Within r²SCAN+rVV10, the etch step (*O)2SiF2 + HF(g) + H2O(g) → (*O)SiF3 + *OH + H2O(g) (HF breaking the Si-O back bond, with H2O as the proton's relay; once the site has reacted with 1 HF) on non-crystalline SiO2 bearing 4.1 fluorine atoms per nm² (attack on the 1.60 Å bond of the Si with pre-reaction bonds to F (1.56, 1.57 Å) and O (1.60, 1.60 Å), in a cell of 1.45 nm²) (remark: one patch of a glass that a learned potential made; one site of one small amorphous model; the surface is metastable, as it has a lower form) is found to have a Δμ⊥ per cell (outward positive, post-step minus pre-step surface, any gas product gone) of 0.13 e Å.